formula & space group & expt. & theory & remark & ΔEf [eV per atom] \\
\hline
CaCoAlSi2 & I-4m2 & - & MACE-MPA-0 (machine-learned potential) & - & -0.48 \\
In5P4Sb & Imm2 & - & r2SCAN+D3(BJ) & doubtful: it includes the strain energy of another functional's geometry & -0.32 \\
CsCl2 & C2/m & - & RPA@r2SCAN & doubtful: it includes the strain energy of another functional's geometry & -1.52 \\
BaAuInGa2 & Imm2 & - & r²SCAN & - & -0.58 \\
Sc2AsO & R-3m & - & TM & - & -2.04 \\
SnPb3Te4 & Pm-3m & - & PET-OMAD-S (machine-learned potential) & - & -0.35 \\
NaLi5O6 & Cm & - & GGA-PBEsol & - & -1.35 \\
HfV2C2 & Immm & - & HSE06 & - & -0.80 \\
PrAgO & P4/nmm & - & GGA-PBEsol & - & -1.92 \\
InGa3AlN5 & R3m & - & r2SCAN+D3(BJ)+SOC & - & -0.71 \\
ordered In0.2Ga0.8Sb & I-4 & - & PET-OMAD-S (machine-learned potential) & - & -0.11 \\
ZnP2 & I4122 & ZnP2 (phase not stated): formation enthalpy -24.3 kcal/mol (298 K) & r²SCAN & - & -0.23 \\
BaCoF6 & R-3m & - & r²SCAN & - & -2.81 \\
IrPO4 & I41md & - & r²SCAN & - & -1.28 \\
AuInS4 & C2/m & - & LDA & doubtful: it includes the strain energy of another functional's geometry & -0.23 \\
SrCa2PbTe3Se & Pm & - & r2SCAN-L & - & -1.58 \\
CsMg2Cd2As3 & P4mm & - & r²SCAN & - & -0.60 \\
Mg2SiO4 & Imma & Mg2SiO4 (forsterite, Pnma): formation enthalpy -2175.7 kJ/mol, or -3.2214 eV/atom (298 K) & GGA-PBEsol & - & -2.76 \\
Cu3Si & P4/mmm & Cu3Si (phase not stated): formation enthalpy -13.6 kJ/mol & LDA & doubtful: it includes the strain energy of another functional's geometry & -0.09 \\
Sc2BiSb5S12 & P1 & - & r2SCAN+SOC & doubtful: it includes the strain energy of another functional's geometry & -0.73 \\
Mg4Mn3RuAl4 & Immm & - & MACE-MPA-0 (machine-learned potential) & - & -0.02 \\
BaMg4Ge2Si & P4/mmm & - & SCAN+rVV10 & - & -0.42 \\
ordered Cs0.5Rb0.5Br2 & C2/m & - & r2SCAN+SOC & - & -1.49 \\
ordered SrZn0.5Cd0.5OTe & Cm & - & HSE06 & doubtful: it includes the strain energy of another functional's geometry & -1.66 \\